Calculated properties

- lithium niobate-type zinc metagermanate, Cr incorporated on the Zn sublattice (Cr_{Zn}), in the growth that favours it most: r2SCAN with HSE06 band edges (remark: further charges may be stable) formation energy with Fermi level in mid gap -0.97 eV
- Zr(HPO4)2·H2O in P21/c, O vacancy, site 4e at 0.26 0.73 0.77, in the growth that favours it most: r2SCAN+rVV10 with HSE06 band edges (remark: further charges may be stable; The perfect crystal gains by a distortion that a defect or a carrier set off in another calculation, so it is probably unstable at 0 K, and these numbers are for the undistorted form) formation energy with Fermi level at valence band top (charge 0) 1.67 eV
- Ca₃Cu₂O₅ in Immm, No. 71, (0 0 1) face, outermost layer O, subsurface Ca, from the bulk band edges: r2SCAN meta-GGA ionization potential 3.5 eV
- zincblende boron monoarsenide, neutral B monovacancy (V_{B}), B-rich: r2SCAN meta-GGA formation energy 2.9 eV